We ran r2SCAN on LaNiRhGaP (P4/nmm) and found that its resistivity × MFP, worst axis is 13.2 ×10⁻¹⁶ Ω m².

When monoclinic HfK2S6Zr2 (C2/m) is calculated with r2SCAN, the calculated band gap is 0.0 eV.

When monoclinic CsS4SrV (P21/m) is calculated with r²SCAN+SOC, the spin splitting ΔEVB is 0.00 meV, the valence-band spin-splitting constant is 0.00 eV Å, the spin splitting ΔCB is 0.00 meV and the CB spin-splitting coefficient α is 0.00 eV Å.

We ran r²SCAN+SOC on trigonal CuH6IrLi2 (P-3m1) and found that its spin splitting ΔEVB is 0.00 meV, its valence-band spin-splitting constant is 0.00 eV Å, its spin splitting ΔCB is 0.00 meV and its CB spin-splitting coefficient α is 0.00 eV Å.

When double perovskite Ca2CrO6Sb is calculated with r²SCAN+U, the me* is 1.20 m_0.

We ran r2SCAN on tetragonal As4Ca2Pd3Rh (P-4m2) and found that its enthalpy of formation is -0.8 eV/atom.

When Ti12Ga3Al (P4/mmm) is calculated with r2SCAN, the mean atomic volume is 16 Å³/atom.

When triclinic F7PSn (P1) is calculated with r²SCAN+rVV10, the electron density-of-states effective mass is 1.6 m_0, the effective density of states in the conduction band at room temperature is 5.2e+19 per cm³, the energy separation to the next conduction band is 0.42 eV, the effective mass of holes is 6.3 m_0, the mh* (DOS) is 7.4 m_0 and the effective density of states at the valence band edge at room temperature is 5.1e+20 per cm³.

We ran r²SCAN+U shifted to the HSE06 gap on monoclinic Al2La3O9Ti (C2/m) and found that its refractive index at 589 nm at 29° to the c axis is 2.23, its 589 nm refractive index along an indicatrix axis inclined at 29° to a is 2.37 and its index of refraction along b at a wavelength of 589 nm is 2.47.

We ran r2SCAN on hexagonal AlFe3Sc2 (P63/mmc) and found that its largest sphere-integrated spin magnetic moment is 2.42 μB and its energy difference E_non-AM − EAM between the most stable non-altermagnetic and altermagnetic orders is -228 meV per magnetic atom.

When orthorhombic Br2CuK (Cmcm) is calculated with r²SCAN+rVV10 shifted to the HSE06 gap, the static index of refraction (electronic only) is 1.86, the high-frequency dielectric constant is 3.45, the RI at 589 nm is 1.91, the long-wavelength refractive-index anisotropy is 0.026, the birefringence value (Δn) at λ = 589 nm is 0.030 and the Abbe number (νd) is 20.

When tetragonal CCrInSc2 (P4/mmm) is calculated with r2SCAN, the volume dependence of the magnetic moment, ∂ln m/∂ln V is 0.86 and the bulk modulus (K) is 107 GPa.